Compound & Symmetry & Case & Theory & Remark & Result \\
\hline
bare Ir(111) & - & C atom (in C4H10AlO; bonded to 3 H and C; one of 2 alike) of the adsorbed product of the step AlMe2(OiPr) → AlMe(OiPr)* + Me*, coverage 0.98 per nm² & r²SCAN on r²SCAN+rVV10 geometries & the product may have lower forms & atoms-in-molecules (AIM) charge on C in the ground state 0.04 e; QTAIM charge of C in the presence of the core hole, including the hole's charge -1.08 e; ΔN_Bader of the adsorbate (core-hole state minus ground state, overestimates charge transfer) 0.41; max–min spread in initial-state C 1s chemical shifts among like atoms 0.13 eV \\
HNMe2 adsorbed on GaAs(110), with one OH on each top Ga and one H on each top As & - & coverage 0.74 per nm², intact & rev-vdW-DF2//r²SCAN+rVV10 & not checked against measurements; the surface is metastable, as it has a lower form; at best metastable, as a reacted form is lower in r2SCAN+rVV10; a bond of the surface opens & electronic adsorption energy ΔE_ads, exothermic negative -0.96 eV \\
bare (100)-oriented TiN surface & - & ordered monolayer of the phosphonic acid C12H24F3O3P (R-PO(OH)2 → RPO3H* + ½ H2, R = 12,12,12-trifluorododecyl), 4.48 molecules per nm², 2 per cell & BEEF-vdW on rev-vdW-DF2 geometries & this kind of calculation missed its lab check; such changes were mostly too negative & work function shift relative to the uncoated surface 2.44 eV \\
amorphous indium gallium zinc oxide with an atomic ratio of In:Ga:Zn = 3:1:2 & - & O atom (of a hydroxyl; neighbours Zn at 2.09 Å (which has 5 O), In at 2.21 Å (6 O), In at 2.39 Å (6 O); H at 0.972 Å; 0.97 Å from the defect) at interstitial H (charge -1; as a hydroxyl; nearest metals In at 2.5 Å, In at 2.6 Å, Zn at 2.6 Å, Zn at 2.7 Å and Zn at 2.7 Å) & LAK on r²SCAN geometries & such values missed their lab check; a learned potential made the glass; metals trap two of the electrons, and in HSE06 such forms are almost never as stable as charge +1; includes a lasting rearrangement of the glass & ¹⁷O quadrupole coupling C_Q (eQV_zz/h) -5.94 MHz; electric-field-gradient (EFG) asymmetry η 0.70 \\
amorphous indium gallium zinc oxide with an atomic ratio of In:Ga:Zn = 5:1:6 & - & O atom (bonded to 1 In and 3 Zn; 2.66 Å from the defect) at an O vacancy holding two H (charge +2; as one H on metal and a hydroxyl; the missing O was bonded to 1 In and 2 Zn; nearest metals Zn at 1.9 Å, Zn at 2.0 Å, In at 2.2 Å, Zn at 2.7 Å and Zn at 3.1 Å) & r²SCAN & not checked against measurements; a learned potential made the glass; without the cell's charged background, about 0.2 eV higher per unit of positive charge; with the core hole its sign may differ & initial-state O 1s core-level shift (CLS) from the mean O binding energy in the defect-free film -0.01 eV; initial-state O 1s core-level shift (CLS) from the same atom's binding energy in the pristine structure -0.13 eV \\
wurtzite BeO & #186 & B dopant on a Be site, net spin 1 μB at charge -2 and 0 μB at charge -3, in a metastable form at charge -2 & DD-r²SCAN & one charge is never the lowest (negative U) & ΔQ (-2/-3) 4.30 amu^½ Å; largest atomic displacement between the -2 and -3 charge states 0.75 Å \\
amorphous indium gallium zinc oxide with an atomic ratio of In:Ga:Zn = 10:1:1 & - & O atom (bonded to 2 In and 1 Ga at 1.84 to 2.24 Å), defect-free, quenched sample 7 & LAK on r²SCAN geometries & such values missed their lab check; a learned potential made the glass & ¹⁷O quadrupole coupling C_Q (eQV_zz/h) 4.72 MHz \\
Ru2Al3 & I4/mmm & free-standing 0.22 nm thick (110) film, 1 atomic layer & r²SCAN & not checked against measurements; magnetic here, unlike the bulk, perhaps spuriously & energy ΔE above the bulk crystalline phase (T = 0 K) 1.670 eV atom⁻¹; excess energy per unit nominal surface area at 0 K 2.15 J m-2 \\
SiO2 on the {0001} faces of 4H-SiC (structural model 4) & - & regular C-C bond with added O (charge 0; 0.5 Å into the 4H-SiC from the interface at the Si face (0001) of 4H-SiC; nearest its centre are C at 0.6 Å, O at 1.2 Å and C at 1.3 Å) in a stack & PBEsol on HSE06 geometries & atoms' shifts narrowly missed their lab check; one small model of the interface; a bond of the stack has broken; the named bond stays whole, and another breaks & change in Si 2p binding energy on introducing the defect (initial-state model, 2-atom average at 3.5 Å from the defect centre) -0.03 eV; defect-induced initial-state O 1s core-level shift for one atom 3.7 Å from the defect center 0.06 eV; defect-induced initial-state O 1s core-level shift for one atom 3.8 Å from the defect center -0.12 eV \\
a free-standing (011) film of 8 cation layers cut from monoclinic (P21/c) Hf0.5Zr0.5O2 & - & Hf and Zr in alternate planes, with 3 × (O added as a peroxide) on each face per 38 Å² cell & r²SCAN+rVV10 & not checked against measurements & mean bond length in cation plane 1 from the higher-E_vac surface 2.133 Å; mean bond length in cation plane 2 from the higher-E_vac surface 2.139 Å; mean bond length in cation plane 3 from the higher-E_vac surface 2.140 Å; mean bond length in cation plane 4 from the higher-E_vac surface 2.135 Å; mean bond length in cation plane 5 from the higher-E_vac surface 2.133 Å; mean bond length in cation plane 6 from the higher-E_vac surface 2.142 Å \\
thermal ALD of CuAl on Al/Cu-terminated η2-CuAl(001) (axes b < c < a) from Cu(hfac)2, then Al(C2H5)3 & - & doses: 10 Pa for 2 s then 100 Pa for 10 s, with 5 s purges, hfac: hexafluoroacetylacetonate & a mean-field microkinetic model on RPBE//rev-vdW-DF2 (worse than guessing on published processes) & this model missed its lab check; the precursor already loosens a ligand as it lands; the model has no sink for the precursor's carbon, so any that stays limits growth; saturation is unsure, as dense layers rebuild the surface; no growth of CuAl, with solid Al2O3 favoured; that may be false, as this functional puts deposition too far uphill; the co-reactant alone keeps depositing its own metal & net areal density of Al atoms added per cycle at 300 °C 0.00 atoms/nm²; net areal density of Cu atoms added per cycle at 300 °C 0.00 atoms/nm²; net areal density of Al atoms added per cycle at 400 °C 0.00 atoms/nm²; net areal density of Cu atoms added per cycle at 400 °C 0.00 atoms/nm² \\
amorphous gallium zinc oxide with an atomic Ga:Zn ratio of 1:2 & - & O atom (neighbours Ga at 1.92 Å (which has 5 O), Zn at 1.93 Å (4 O), Zn at 1.94 Å (4 O)), defect-free, quenched sample 2, 1 eV broadening, energy scale calibrated to ZnO's measured peak & LAK with a full core hole on r²SCAN geometries & such values missed their lab check; a learned potential made the glass & oxygen K-edge photoabsorption onset (defined by σ reaching 0.25 Mb) 531.58 eV; center of gravity of the O K-edge absorption from 528 to 548 eV 538.73 eV; oxygen K-edge absorption peak energy (1st of 3 peaks) 533.5 eV; E_peak (O K-edge XAS, 2nd of 3 peaks) 537.7 eV; E_peak (O K-edge absorption, peak 3 of 3) 545.8 eV \\